| Crystal | Space group | Case | Theory | V/N [A^3/atom] |
|---|---|---|---|---|
| ordered Zn0.75Hg0.25Se | Fmm2 | ordered Aem2 structure | SevenNet-0 (machine-learned potential) | 25.4 |
| Sc4Sb2Se9 | Cm | - | DFT-LDA | 24.0 |
| Co2Pt2NiAl | C2/m | -3% uniaxial strain parallel to [001] | GGA-PBEsol | 12.3 |
| CsZnH3 | Pm-3m | - | GGA-PBEsol | 13.0 |